Computed values

* In2SrAs2 (P63/mmc): r²SCAN+rVV10, harmonic softest cell-doubling zone-boundary phonon in r2SCAN (imaginary frequencies given as negative) 21 cm-1, highest zone-centre mode frequency from r²SCAN, neglecting LO–TO splitting 212 cm-1, lowest Γ-point optical phonon frequency (r2SCAN, negative if imaginary) 32 cm-1, mode-averaged phonon frequency ω_avg from the r2SCAN meta-GGA 130 cm-1, E_ZPE (r2SCAN) 24.1 meV per atom, top-to-bottom frequency ratio of the lowest-lying gap in the r2SCAN+vdW phonon spectrum (set to 1 in the absence of a gap) 1.04
* InGeTe (P3m1): r²SCAN+rVV10, harmonic softest cell-doubling zone-boundary phonon in r2SCAN (imaginary frequencies given as negative) 31 cm-1, highest zone-centre mode frequency from r²SCAN, neglecting LO–TO splitting 138 cm-1, lowest Γ-point optical phonon frequency (r2SCAN, negative if imaginary) 64 cm-1, mode-averaged phonon frequency ω_avg from the r2SCAN meta-GGA 84 cm-1, E_ZPE (r2SCAN) 15.6 meV per atom, upper-to-lower edge frequency ratio of the lowest phonon band gap (r2SCAN, 1 if no gap) 1
* ordered InAs0.5P0.5 (P-4m2): r²SCAN+rVV10, harmonic softest cell-doubling zone-boundary phonon in r2SCAN (imaginary frequencies given as negative) 45 cm-1, highest zone-centre mode frequency from r²SCAN, neglecting LO–TO splitting 302 cm-1, lowest Γ-point optical phonon frequency (r2SCAN, negative if imaginary) 59 cm-1, mode-averaged phonon frequency ω_avg from the r2SCAN meta-GGA 176 cm-1, E_ZPE (r2SCAN) 32.8 meV per atom, top-to-bottom frequency ratio of the lowest-lying gap in the r2SCAN+vdW phonon spectrum (set to 1 in the absence of a gap) 1.16
* PtPdSrAs2 (P21/c): r²SCAN+rVV10, harmonic softest cell-doubling zone-boundary phonon in r2SCAN (imaginary frequencies given as negative) 29 cm-1, highest zone-centre mode frequency from r²SCAN, neglecting LO–TO splitting 231 cm-1, lowest Γ-point optical phonon frequency (r2SCAN, negative if imaginary) 51 cm-1, mode-averaged phonon frequency ω_avg from the r2SCAN meta-GGA 126 cm-1, E_ZPE (r2SCAN) 23.4 meV per atom, top-to-bottom frequency ratio of the lowest-lying gap in the r2SCAN+vdW phonon spectrum (set to 1 in the absence of a gap) 1